First-principles data

According to r2SCAN+rVV10, a free-standing (110) film of 5 cation layers cut from polar orthorhombic (Pmn21) HfO2 (indexed on a 3.4 × 5.1 × 3.8 Å cell, at +1.5% biaxial strain, bare) (remark: not checked against measurements; the k-mesh can miss a band edge) has an E_vac − E_CBM(bulk) averaged over both faces of 3.21 eV.
According to PBE0-D3(BJ)//ωB97X-D3(BJ), the gas-phase dissociative ionization e⁻ + AuMe(CNMe) → AuMe⁺ + CNMe + 2 e⁻ (CNMe: methyl isocyanide) (remark: not checked against measurements) has a thermochemical threshold at 0 K of 11.26 eV.
At the B3LYP-D4/C-PCM level, the second intermediate in the aqueous cleavage of the Ge-Ge bond of GeH2(GeH3)-GeH3 (a cluster model of germanium) by HF2⁻ with NH4⁺ (3 further explicit waters, etchant at 1 mol/L, its parts already together, direct path with no adduct; at this point: with the bond broken and a new group on the center) shows a Ge(central)–Ge(leaving) bond length of 5.831 angstrom.
At the B2GP-PLYP-D3(BJ)//ωB97X-D3(BJ) level, the gas-phase EI fragmentation GeHFCl2 + e⁻ → [GeHFCl]⁺ + Cl + 2e⁻ (remark: not checked against measurements) shows a thermochemical threshold at 0 K of 12.50 eV.